Calculated properties

compound, system, theory, remark, rigid dissociation energy for loss of neutral H (no atoms relaxed) [eV]
"(100)-oriented Si (2×1 reconstruction, starting termination of one H per dimer atom, subsequent HCl uptake of 2.5 nm⁻²)", "recoil ejection of H from the surface, H atom 0.32 Å below the topmost atom, with 1 H-Si bond to the surface, recoil along the outward surface normal, 1.18 nm² cell, 0 K", HSE06 on r²SCAN geometries, the same calculation in r2SCAN missed its lab check on differences between elements' cohesive energies, 3.70